Simulation summary

monoclinic Bi₂TeO₆ (#14), conduction electrons by HSE06+SOC → Seebeck coefficient at 900 K and a carrier concentration of 1e+18 cm⁻³ -781 uV/K, Seebeck coefficient at 900 K and a carrier concentration of 1e+19 cm⁻³ -582 uV/K, Seebeck coefficient at 900 K and a carrier concentration of 1e+20 cm⁻³ -384 uV/K, Seebeck coefficient at 900 K and a carrier concentration of 1e+21 cm⁻³ -183 uV/K